Computed values

Compound  System  Method  Remark  ¹¹⁵In Fermi contact hyperfine coupling [MHz]  ¹¹⁵In HFCC (smallest-magnitude principal component) [MHz]  Principal ¹¹⁵In hyperfine coupling constant of intermediate magnitude [MHz]  Principal value of A(¹¹⁵In) with the largest magnitude [MHz]
low-density a-InGaZnO4 (ρ = 4.75 g/cm³)  In atom (neighbours O at 2.05, 2.12, 2.16 and 2.24 Å; nearest metal Ga at 2.98 Å; 1.83 Å from the defect) with the most spin in its sphere at an O vacancy (charge +1; the missing O was bonded to 3 In; nearest metals In at 1.8 Å, In at 2.0 Å, In at 2.2 Å, Zn at 3.2 Å and Zn at 3.4 Å)  r2SCAN  not checked against measurements; a learned potential made the glass; this method's Ga and In couplings were 30 to 70% too small in two measured radicals; the isotropic part lacks core polarization; this form is never the stable one in HSE06  2341  2260  2263  2500